{"formula": "NbPdSi", "sg": "Pnma", "case": "(001) surface, 14.8 Å film", "xc": "PBE", "N(E) within ~0.2 eV of EF [states/eV per atom]": 0.659}
{"formula": "Ag2ClBr", "sg": "R-3m, #166", "case": "mercury replacing silver, 1 in 14", "xc": "PBEsol", "substitution energy [eV]": 0.50}
{"formula": "In2GaAl2As5", "sg": "Cm, #8", "case": "(010) facet, 4.1 Å film", "xc": "PBEsol", "VBM depth below vacuum [eV]": 5.35}
{"formula": "TaRe", "sg": "Cmmm", "case": "Mo substituting for Re, 1 in 16", "xc": "r2SCAN", "N(E) within ~0.4 eV of EF [states/eV per atom]": 0.487}
{"formula": "Na2Mg2SbAs", "sg": "Pmma", "case": "(110) surface, 6.7 Å film", "xc": "PBEsol", "VBM depth below vacuum [eV]": 4.28}
{"formula": "CdSb-type ZnAs", "case": "(010) facet, 3.7 Å film", "xc": "PW91", "remark": "doubtful: it includes the strain energy of another functional's geometry", "E_surf [J/m2]": 0.38}
{"formula": "InGaSe2", "sg": "R3m, #160", "case": "ultrathin sheet, 2 layers", "xc": "PBE+D3(BJ)", "remark": "doubtful", "VBM depth below vacuum [eV]": 5.74}
{"formula": "NiAl", "sg": "R-3m, #166", "case": "neutral hydrogen interstitial, under +1.6% of biaxial strain in the (0001) plane ({111} on the underlying cubic axes), 32-atom cell", "xc": "rev-vdW-DF2", "N(E) within ~0.4 eV of EF [states/eV per atom]": 0.467}